Computed values

1. orthorhombic Al₂TiO₅(010) covered by orthorhombic BaMgF₄(010): r2SCAN+rVV10 work of separation 0.628 J/m², shortest distance across 1.81 Å, interface dipole -1.11 eV
2. hexagonal NaO(0001) covered by cubic PrB₆(111): r2SCAN+rVV10 shortest distance across 1.49 Å, interface dipole 1.93 eV
3. ZnCdSe (68.75% Zn)/Hg₀.₁₈₇₅Zn₀.₅₆₂₅Mg₀.₂₅Se interface (substrate: Zn₀.₇₅Cd₀.₂₅Se(001)): HSE06 with spin–orbit coupling electron barrier from the first layer into the second -0.113 eV, hole barrier from the first layer into the second 0.0679 eV, calculated first layer's gap 1.91 eV, calculated second layer's gap 1.86 eV
4. trigonal BaMg₂As₂(0001) covered by fcc Cu(111), coincidence cell 2: r2SCAN+rVV10 shortest distance across 2.59 Å, interface dipole 1.95 eV